RPBE run on Co solute at the Σ9(114)[1-10] STGB in fcc Rh, one solute per 1.23 nm² of boundary area (remark: the same calculation in r2SCAN missed its lab check) finished: ΔE_seg for the most stable segregation site, bulk Rh substitutional reference (negative = attractive) = -0.15 eV